Calculated properties

crystal & system & theory & remark & result \\
\hline
bare m-HfO2(-111) surface & C atom (bonded to 3 C and Ru; one of 2 alike) of intact adsorbed Ru(EtCp)2, adsorption density 0.76 nm⁻² & r2SCAN on r2SCAN+rVV10 geometries & - & ground-state QTAIM charge of C -0.07 e; QTAIM charge of C in the presence of the core hole, including the hole's charge -1.17 e; extra electrons in the adsorbate's Bader volumes with the core hole relative to the ground state (overestimate of charge transfer) 0.09 \\
Ru(0001), with a full layer of H in fcc hollows & C atom (in C6H12; bonded to H and 2 C, and to Ru of the surface; C-C 1.49 to 1.53 Å, C-surface Ru 2.17 Å) of reacted 3-hexyne (turned into C6H11 (with H from the slab, on H and Ru)), coverage 0.99 per nm² & r2SCAN on r2SCAN+rVV10 geometries & other products may be lower & ground-state QTAIM charge of C -0.12 e; QTAIM charge of C in the presence of the core hole, including the hole's charge -1.05 e; extra electrons in the adsorbate's Bader volumes with the core hole relative to the ground state (overestimate of charge transfer) 0.82 \\
hydroxyl-terminated α-Al2O3(0001) at a bridging OH coverage of 15.3 nm⁻² & C atom (in C6H15O3Si; bonded to 3 H and C; one of 3 alike) of the adsorbed product of the step O-H* + Si(OEt)4 → O-Si(OEt)3* + EtOH, adsorption density 0.73 nm⁻² & r2SCAN on r2SCAN+rVV10 geometries & the product may have lower forms & ground-state QTAIM charge of C 0.03 e; QTAIM charge of C in the presence of the core hole, including the hole's charge -1.11 e; extra electrons in the adsorbate's Bader volumes with the core hole relative to the ground state (overestimate of charge transfer) 0.08; spread of initial-state C 1s binding-energy shifts over like sites (maximum minus minimum) 0.11 eV \\
dehydrated amorphous SiO2 surface exposing strained silicon atoms and bearing 1.4 free OH groups per square nanometer & C atom (bonded to 3 H and Si; C-Si 1.85 Å) of intact adsorbed SiMe2(NMe2)2, adsorption density 0.69 nm⁻² & r2SCAN on r2SCAN+rVV10 geometries & one small patch, and a learned potential made the glass; the surface is metastable, as it has a lower form & ground-state QTAIM charge of C -0.78 e; QTAIM charge of C in the presence of the core hole, including the hole's charge -1.41 e; extra electrons in the adsorbate's Bader volumes with the core hole relative to the ground state (overestimate of charge transfer) 0.08 \\
(100)-oriented Si0.5Ge0.5 in the 2×1 dimer reconstruction with one chemisorbed H at every dimer atom & C atom (in C2H5O; bonded to 3 H and C) of reacted MeCHO (turned into C2H5O (with H from the slab, on Si)), adsorption density 0.82 nm⁻² & r2SCAN on r2SCAN+rVV10 geometries & one random arrangement of the alloy; other products may be lower & ground-state QTAIM charge of C 0.08 e; QTAIM charge of C in the presence of the core hole, including the hole's charge -1.07 e; extra electrons in the adsorbate's Bader volumes with the core hole relative to the ground state (overestimate of charge transfer) 0.11 \\
adsorbate-free Mo (110) facet & C atom (bonded to H and 2 C, and to 2 Mo of the surface) of intact adsorbed aniline, adsorption density 0.89 nm⁻² & r2SCAN on r2SCAN+rVV10 geometries & - & ground-state QTAIM charge of C -0.27 e; QTAIM charge of C in the presence of the core hole, including the hole's charge -1.22 e; extra electrons in the adsorbate's Bader volumes with the core hole relative to the ground state (overestimate of charge transfer) 0.82 \\
p(2×2) asymmetric-dimer reconstruction of clean Si(100) & C atom (bonded to 2 H, C and Al; C-C 1.52 Å, C-Al 2.03 Å) of intact adsorbed AlEt3, adsorption density 0.85 nm⁻² & r2SCAN on r2SCAN+rVV10 geometries & at best metastable, as a reacted form is lower & ground-state QTAIM charge of C -0.56 e; QTAIM charge of C in the presence of the core hole, including the hole's charge -1.27 e; extra electrons in the adsorbate's Bader volumes with the core hole relative to the ground state (overestimate of charge transfer) 0.26 \\
TiN(111), with a full layer of O in the places of the next N, and H on one O in three & C atom (in C4H8O; bonded to 2 H and 2 C; one of 2 alike) of reacted butanal (turned into C4H9O2 (with OH from the slab, on Ti)), coverage 1.08 per nm² & r2SCAN on r2SCAN+rVV10 geometries & an idealized termination; other products may be lower & ground-state QTAIM charge of C 0.07 e; spread of initial-state C 1s binding-energy shifts over like sites (maximum minus minimum) 0.24 eV \\